Computed values

*CH2OH → *CHOH + *H on Ru(0001) predosed with oxygen to 3.9 atoms nm⁻² (1.02 nm² cell) was studied in rev-vdW-DF2 (remark: this method missed its lab check on clean surfaces' barriers), where its activation barrier from the adsorbed reactant equals 0.44 eV, its reverse activation barrier from the separately adsorbed products equals 0.63 eV and its energy of the transition state less that on the clean surface, both relative to the gas equals 0.34 eV.
Within RPBE//rev-vdW-DF2, dissociation of adsorbed Ir(CF3C(O)CC(CF3)O)(CO)2 into adsorbed Ir(CO)2 and adsorbed CF3C(O)CC(CF3)O on Ir(211) (remark: the top lies below the separated reactants or products) is found to have an activation barrier from the adsorbed reactant of -0.10 eV.
the dissociation of adsorbed BHN(CH3)2 into adsorbed BN(CH3)2 and H on W(110) was studied in rev-vdW-DF2 (remark: this method missed its lab check), where its activation barrier from the adsorbed reactant equals 0.38 eV.
HF* → F* + H* on Si-terminated Mo3Si(110) was studied in rev-vdW-DF2 (remark: this method missed its lab check), where its activation barrier from the adsorbed reactant equals 0.36 eV and its energy of the transition state relative to the gas-phase reactant equals 0.12 eV.
Within rev-vdW-DF2, RhO(CH2CHCHCH2)* → RhO* + CH2CHCHCH2* on Rh(211) (remark: this method missed its lab check) is found to have an activation barrier from the adsorbed reactant of 0.33 eV.
Within optB88-vdW//rev-vdW-DF2, the decomposition of chemisorbed or physisorbed CH2CH to surface-bound CH2C and H on N/Ti-terminated TiN(100) (remark: the same calculation in rev-vdW-DF2 missed its lab check) is found to have an activation barrier from the adsorbed reactant of 1.28 eV.
the reaction Zr(CH3NCH2)(N(CH3)2)2(Cp)* → Zr(N(CH3)2)2(Cp)* + CH3NCH2* on Si-terminated ZrSi2(021) (axes c < a < b) was studied in r2SCAN+rVV10//rev-vdW-DF2 (remark: the same calculation in rev-vdW-DF2 missed its lab check), where its activation barrier from the adsorbed reactant equals 1.17 eV.
Within optB88-vdW//rev-vdW-DF2, the breakup of surface-bound SiClCH3 into surface-bound SiCH3 and Cl fragments on (021)-oriented, Si-terminated C49 TiSi2 (crystal axes chosen so that a < c < b) (remark: the same calculation in rev-vdW-DF2 missed its lab check) is found to have an activation barrier from the adsorbed reactant of 0.30 eV.